First-principles data

amorphous Al2O3 surface with an OH density of 7.2 nm⁻², reaction OH* + ethanedithiol → C2H5S2* + H2O (ethanedithiol = 1,2-ethanedithiol), 1.11 nm² cell, gas at 10 Pa by transition-state theory on r2SCAN+rVV10 (remark: not checked against measurements; one patch of a glass that a learned potential made; the slab has a lower form) → −kB d ln k_des/d(1/T) of the gaseous product at 250 °C 0.52 eV, base-10 logarithm of the Arrhenius A factor for release of the gaseous product from the surface, in s⁻¹, at 250 °C 16.9, decadic logarithm of the rate constant for release of the gaseous product from the surface in s⁻¹ at 250 °C 11.9
isolated Li⁰–Sr⁰ atom pair, lowest electronic state found, head-on collision, by centre-of-mass energy by scalar-relativistic LDA (remark: not checked against measurements) → distance of closest approach r0 at E = 1 eV 2.275 Å, distance of closest approach r0 at E = 3 eV 1.797 Å, distance of closest approach r0 at E = 10 eV 1.353 Å, distance of closest approach r0 at E = 30 eV 1.042 Å, distance of closest approach r0 at E = 100 eV 0.725 Å, distance of closest approach r0 at E = 300 eV 0.4978 Å